Calculated properties

| Compound | Symmetry | Method | Result |
|---|---|---|---|
| CsNa2Sb | Pmmn | HSE06 | calculated least direct gap 0.95 eV |
| KSnP | P63mc | r²SCAN+rVV10 | density 3.60 g/cm³; energy above competing phases -43 meV/atom; cohesive energy 3.11 eV/atom |